Simulation summary

## lanthanum tin germanide (La6SnGe) (space group P4/mmm, #123)
r2SCAN results
resistivity times mean free path along worst axis: 12.3 ×10⁻¹⁶ Ω m²
spin polarisation of current: 1 %

## zirconium iron phosphide (Zr6FeP2) (space group P-62m, #189)
r2SCAN results
resistivity times mean free path along worst axis: 38.8 ×10⁻¹⁶ Ω m²

## Y-Zn-Sn compound Y4Zn3Sn (space group R-3m, #166)
r2SCAN results
resistivity times mean free path along worst axis: 31.7 ×10⁻¹⁶ Ω m²

## Pd2Te3 (space group R-3m)
r²SCAN+rVV10 results
resistivity times mean free path along worst axis: 11.2 ×10⁻¹⁶ Ω m²

## copper tantalum sulfide (CuTa2S6) (space group C2/m, #12)
r²SCAN+rVV10 results
resistivity times mean free path along worst axis: 177 ×10⁻¹⁶ Ω m²

## lanthanum phosphide (LaP) (space group P63/mmc, #194)
r²SCAN+rVV10 results
resistivity times mean free path along worst axis: 467 ×10⁻¹⁶ Ω m²

## Mn-Ni-Pt compound MnNiPt3 (space group Cmcm, #63)
r2SCAN results
resistivity times mean free path along worst axis: 25.0 ×10⁻¹⁶ Ω m²

## Ba-Rh-Au compound Ba5Rh2Au (space group I4/mcm, #140)
r2SCAN results
resistivity times mean free path along worst axis: 34.0 ×10⁻¹⁶ Ω m²